PBEsol+DMFT predicts that Ru2IrO6 (space group P-3m1) (-1.6% biaxial strain in the (0001) plane) has a highest long-lived on-site d-electron moment in the paramagnetic (PM) phase of 0.101 μB, a largest instantaneous d-shell magnetic moment of 1.280 μB and a mass enhancement factor of 1.076.
vdW-DF2 predicts that VBr2I (space group Ama2) (spins parallel) has a volume of 33.4 Å3/atom.
DD-r2SCANH predicts that C2H6Zn (space group P21/c) has a computed E_g^dir of 7.511 eV.
PET-OMat-S (machine-learned potential) gives NbWMo2Co12 (space group P-6m2) a K_0 of 230 GPa.
HSE06 gives Ca2OsBiO6 (space group R-3) (-3% biaxial strain in the (0001) plane) a magnetization M of 0.30 Bohr magnetons per atom.
r²SCAN gives CdHgSe2 (space group P4/mmm) (at 1.5 GPa) a length of lattice vector a of 3.991 Å, a cell length c of 17.31 Å, a crystal density of 8.508 g cm⁻³, a mean nearest-neighbour (NN) spacing of 2.819 Å, a distance from cadmium to the closest atom in its first coordination shell of 2.810 Å and a distance from cadmium to the furthest atom in its first coordination sphere of 2.834 Å.
SOGGA predicts that Li2RaGeSe4 (space group I-42m) has a hole effective mass m_h* harmonically averaged over directions of 0.718 mₑ.
PBEsol+DMFT predicts that Mn4Rh4CuIr3Si4 (space group P-43m) has a highest long-lived on-site d-electron moment in the paramagnetic (PM) phase of 3.686 μB and a largest instantaneous d-shell magnetic moment of 3.817 μB.
r2SCAN+D3(BJ) gives TaNb5C3Te6 (space group Cm) (on the lattice of TaNb5C3Se6) a computed VBM–CBM gap of 0.00 eV.
r2SCAN+D3(BJ) gives MgZn5Se4Te2 (space group P31m) a computed E_g^dir of 1.827 eV.
r²SCAN predicts that 4H-tin disulfide (+2% uniaxial strain along [11-20], other dimensions held) has a median of the optical transition energies of 5.892 eV.
r²SCAN predicts that EuAgAl3 (space group I4mm) has a magnetization M of 1.39 Bohr magnetons per atom.
PBEsol predicts that In3Ga4AlN8 (space group Pm) has an absorption edge at α = 10 μm⁻¹ of 2.745 eV, a spectral reflectance at 589 nm of 20.98 %, an index of refraction n for 589 nm light of 2.643, a k (589 nm) of 0.328, an index of refraction n for 193 nm light of 2.354 and a k (193 nm) of 1.312.
r2SCAN-L gives CdZn7S8 (space group P3m1) (remark: doubtful: it includes the strain energy of another functional's geometry) an enthalpy of formation of -0.91 eV atom⁻¹.
PBEsol predicts that La2Cu2ZnCd (space group P-3m1) (remark: without LO-TO splitting) has a highest Γ-point phonon frequency of 171 1/cm.
PET-OMat-S (machine-learned potential) gives Ba2NiO3F (space group P4/nmm) a second-order elastic constant C44 of 34.33 GPa, a polycrystalline Poisson's ratio ν (Hill average) of 0.294, a speed of sound (longitudinal, polycrystalline) of 4.621 km/s, a v_t (polycrystal) of 2.494 km/s and a Debye characteristic temperature from elastic data of 327.9 K.
SG4 predicts that Na6AsPS8 (space group Pm) (-2% uniaxial strain along [001]) has a volume of 26.4 Å3/atom.
r²SCAN gives Ga2YB2N5 (space group R3m) a computed E_g^dir of 1.896 eV.
PBEsol gives Ba2Sr2PbGeS8 (space group Pm) an enthalpy of formation of -1.36 eV atom⁻¹.
r²SCAN gives Ba6MoWO12 (space group R-3) (+1% biaxial strain in the (10-10) plane) an electron band mass of 1.64 mₑ.
LAK gives NbMo3Se7Te (space group P3m1) (remark: doubtful: it includes the strain energy of another functional's geometry) an enthalpy of formation of -0.64 eV atom⁻¹.
PBEsol gives RuCo3NiAg3 (space group P1) (P1 order with 47% unlike pairs) an enthalpy of formation of 0.34 eV atom⁻¹.
vdW-DF3-opt1 gives CIN (space group Pmmn) a volume of 25.0 Å3/atom.
PBEsol gives Cd4STe3 (space group R3m) a second-order elastic constant C33 of 73.65 GPa, a second-order elastic constant C44 of 12.14 GPa, a polycrystalline Poisson's ratio ν (Hill average) of 0.355, a speed of sound (longitudinal, polycrystalline) of 3.352 km/s, a v_t (polycrystal) of 1.591 km/s and a Debye characteristic temperature from elastic data of 168.3 K.